{"formula": "hexagonal La2O3", "sg": "P-3m1", "case": "point defect Sn(La), N↑ − N↓ equivalent to 0 μB at q = +1 and 1 μB at q = 0, higher-lying local minimum at q = +1", "xc": "r2SCAN", "remark": "one charge is never the lowest (negative U)", "ΔQ (+1/0) [amu^½ Å]": 3.34, "largest single-atom relaxation between charge states +1 and 0 [Å]": 0.18}
{"formula": "zinc-blende GaAs", "sg": "F-43m", "case": "Va(As)-Si(As) complex, total spin moment of 0 μB in the +2 charge state and 1 μB in the +1 charge state", "xc": "HSE06", "remark": "one charge is never the lowest (negative U)", "ΔQ (+2/+1) [amu^½ Å]": 5.59, "largest single-atom relaxation between charge states +2 and +1 [Å]": 0.57}
{"formula": "wurtzite AlN", "sg": "P63mc", "case": "interstitial N, net spin 1 μB at charge 0 and 0 μB at charge -1", "xc": "HISS", "ΔQ (0/-1) [amu^½ Å]": 3.47, "largest single-atom relaxation between charge states 0 and -1 [Å]": 0.53}
{"formula": "alpha-quartz SiO2", "sg": "P3221", "case": "As on Si's site next to Zr on Si's site, net spin 1 μB at charge 0 and 0 μB at charge -1", "xc": "HSE06", "remark": "one charge is never the lowest (negative U)", "ΔQ (0/-1) [amu^½ Å]": 6.04, "largest single-atom relaxation between charge states 0 and -1 [Å]": 0.33}
{"formula": "4H-SiC", "sg": "P6_3mc", "case": "F(C)-C(Si) complex, hk pair with h on the Si sublattice and k on the C sublattice, net magnetic moment 0 μB when the charge is +1 and 1 μB when it is 0", "xc": "r2SCAN", "remark": "may be a broken-symmetry spin state", "ΔQ (+1/0) [amu^½ Å]": 4.77, "largest single-atom relaxation between charge states +1 and 0 [Å]": 0.77}
{"formula": "interstitial O atom in the vicinity of the a-Al2O3/a-InGa3Zn2O8 interface", "case": "in amorphous Al2O3, 3.6 Å away from interface 1, relaxed coordination 1 × Al + 1 × O in charge state +1 and 4 × Al in charge state -2", "xc": "HSE06", "remark": "one site in one model; this method missed its lab check; includes rebonding", "ΔQ (0/-2) [amu^½ Å]": 14.3}
{"formula": "wurtzite GaN", "case": "Va(Ga)-Fe(Ga) complex, N↑ − N↓ equivalent to 6 μB at q = -2 and 5 μB at q = -3, higher-lying local minimum at q = -3", "xc": "r2SCAN", "remark": "the spin is unsure", "ΔQ (-2/-3) [amu^½ Å]": 1.40, "largest single-atom relaxation between charge states -2 and -3 [Å]": 0.08}
{"formula": "monoclinic ZrO2", "case": "point defect Ir(Zr), total spin moment of 1 μB in the -4 charge state and 0 μB in the -5 charge state", "xc": "r2SCAN", "remark": "it has rearranged away from the named sites; one charge is never the lowest (negative U)", "ΔQ (-4/-5) [amu^½ Å]": 3.44, "largest single-atom relaxation between charge states -4 and -5 [Å]": 0.17}